compound; space group; method; remark; result
Ir₂Mn; I4₁/amd; r2SCAN; -; "maximum local magnetic moment 3.43 μB; magnetic polarization J 0.00 T; abs((N_↑ − N_↓)/(N_↑ + N_↓)) at E_F 0.00 %; energy of the lowest non-ferromagnetic order relative to the ferromagnetic state -158 meV per magnetic atom"
Cu₁₂AuO₁₆P₃; Cm; r2SCAN; the magnetic order is undecided; "maximum local magnetic moment 0.43 μB; magnetic polarization J 0.12 T; energy of the lowest non-ferromagnetic order relative to the ferromagnetic state 0.0 meV per magnetic atom"
Co₇PbB₁₆O₃₂; C2; r2SCAN+U; -; "maximum local magnetic moment 2.66 μB; magnetic polarization J 0.08 T; energy of the lowest non-ferromagnetic order relative to the ferromagnetic state -3 meV per magnetic atom"
HgGdRbSe₃; Cmcm; r2SCAN; -; "maximum local magnetic moment 6.99 μB; magnetic polarization J 0.00 T; energy of the lowest non-ferromagnetic order relative to the ferromagnetic state -2 meV per magnetic atom"
V4Ni5; I4/mmm; r2SCAN; -; "maximum local magnetic moment 0.62 μB; magnetic polarization J 0.00 T; abs((N_↑ − N_↓)/(N_↑ + N_↓)) at E_F 0.00 %; energy of the lowest non-ferromagnetic order relative to the ferromagnetic state -6 meV per magnetic atom"
Ru₆Ba₄O₁₉; I23; r2SCAN; -; "maximum local magnetic moment 1.35 μB; magnetic polarization J 0.00 T; energy of the lowest non-ferromagnetic order relative to the ferromagnetic state -141 meV per magnetic atom"
V₁₂Sr₁₆O₃₉; P1; r2SCAN; the magnetic order is undecided; "maximum local magnetic moment 1.09 μB; magnetic polarization J 0.01 T; energy of the lowest non-ferromagnetic order relative to the ferromagnetic state -10 meV per magnetic atom"
CoFeB₂; P2₁/m; r2SCAN; -; "maximum local magnetic moment 1.88 μB; magnetic polarization J 0.00 T; abs((N_↑ − N_↓)/(N_↑ + N_↓)) at E_F 0.00 %; energy of the lowest non-ferromagnetic order relative to the ferromagnetic state -46 meV per magnetic atom"
CrNi₂S₄; Imma; r2SCAN; -; "maximum local magnetic moment 2.56 μB; magnetic polarization J 0.22 T; abs((N_↑ − N_↓)/(N_↑ + N_↓)) at E_F 69 %"
Pd₁₁CoLa₂₈; Cm; r2SCAN; the magnetic order is undecided; "maximum local magnetic moment 0.11 μB; magnetic polarization J 0.00 T; abs((N_↑ − N_↓)/(N_↑ + N_↓)) at E_F 3 %"
CuZn3O(PO4)2; C2/m; r2SCAN; -; "maximum local magnetic moment 0.72 μB; magnetic polarization J 0.00 T; energy of the lowest non-ferromagnetic order relative to the ferromagnetic state -12 meV per magnetic atom"
V₃O₇; I4/mmm; r2SCAN; the magnetic order is undecided; "maximum local magnetic moment 0.82 μB; magnetic polarization J 0.10 T; abs((N_↑ − N_↓)/(N_↑ + N_↓)) at E_F 89 %; energy of the lowest non-ferromagnetic order relative to the ferromagnetic state 1 meV per magnetic atom"